Compound  System  Theory  Near-Fermi-level density of states (DOS, window half-width ≈ 0.4 eV) [states/eV per atom]
β-BaZn2As2  P_As, substitution level 1/10  vdW-DF  0.039